## NaSnSbTe3 (space group P3m1)
r²SCAN+rVV10 results
atomic volume: 31.5 Å³/atom

## Zn2Si2AsP3 (space group C2), (210) surface
r2SCAN results
surface energy σ: 0.96 J m⁻²

## In2O(PO4) (space group P-1)
r2SCAN results
crystallographic density Dx: 5.64 g/cm^3
energy above the lowest-energy combination of other phases: -16 meV per atom
cohesive energy: 4.90 eV/atom

## NaSCN (space group Pnma)
HSE06 results
calculated band gap Eg: 5.30 eV

## ordered ZnTe0.2Se0.8 (space group I-4m2)
r²SCAN+rVV10 results
crystallographic density Dx: 5.42 g/cm^3
energy above the lowest-energy combination of other phases: 14 meV per atom
cohesive energy: 2.91 eV/atom

## Sr4HfO6 (space group R-3c)
r2SCAN results
K0: 97 GPa

## ordered ZnSnSb0.5P1.5 (100) surface (space group C2)
r2SCAN results
surface energy σ: 0.68 J m⁻²

## Sm2Ir3Ge5 (space group Ibam), (010) surface
r2SCAN results
surface energy σ: 1.18 J m⁻²

## MnP-type PdSn
r2SCAN results
crystallographic density Dx: 9.60 g/cm^3
energy above the lowest-energy combination of other phases: -45 meV per atom
cohesive energy: 4.19 eV/atom
total DOS at the Fermi energy: 0.25 per eV per atom

## TbCuGe (space group P6_3mc)
r2SCAN results
remark: 4f moments left out
net magnetization: 0.00 μ_B/atom

## TmMnSi (102) surface (space group Pnma)
r2SCAN results
surface energy σ: 1.60 J m⁻²

## Li3Ca2SbO6 (space group C2/m)
r2SCAN results
crystallographic density Dx: 3.90 g/cm^3
energy above the lowest-energy combination of other phases: 4 meV per atom
cohesive energy: 4.79 eV/atom

## BaY2F8 (space group I222)
r2SCAN results
atomic volume: 13.7 Å³/atom

## Fe3Rh (100) surface (space group P4/mmm)
r2SCAN results
surface energy σ: 2.64 J m⁻²

## PtSnTe (space group P2_13)
r2SCAN results
atomic volume: 23.4 Å³/atom

## Mn3CuAl4 (010) surface (space group Pmmm)
r2SCAN results
surface energy σ: 1.68 J m⁻²

## KGdCuO3 (space group C2/m)
r²SCAN+U+rVV10 results
atomic volume: 14.2 Å³/atom

## ordered MgTe0.5Se0.5 (space group R3m)
r2SCAN results
K0: 42 GPa

## Fe4Ni5 (301) surface (space group I4/mmm)
r2SCAN results
WF: 4.92 eV

## Li2SrSiSe4 (space group I-42m)
diffusion Monte Carlo on cohesion (with LDA's fixed nodes, against r²SCAN+rVV10) results
cohesive energy correction ΔE_coh from diffusion quantum Monte Carlo: -0.11 eV/atom

## In2SnTe (space group I-42d)
QSGW results
smallest direct gap from quasiparticle self-consistent GW: 0.32 eV

## Hf2Co7 (space group Fmmm), u: 7.9, double counting: fixed, bands: pbesol, kelvin: 600
PBEsol+DMFT at 600 K with U = 7.9 eV and a fixed double counting, paramagnetic results
DMFT bandgap Eg in the PM phase: 0.0 eV
ratio of the DMFT effective mass to the band mass: 1.96
DMFT Sommerfeld coefficient per mole of formula units: 103.3 mJ/(mol K²)
largest long-lived local moment along one axis in paramagnetic DMFT: 0.65 μB
largest equal-time local moment ⟨m_z²⟩^(1/2) from dynamical mean-field theory (DMFT): 1.54 μB

## Li2CaSiO4 (space group I-42m)
r²SCAN+rVV10 results
net magnetization: 0.00 μ_B/atom

## Sr2IrO5 (001) surface (space group Pna2_1)
r²SCAN+rVV10 results
surface energy σ: 0.84 J m⁻²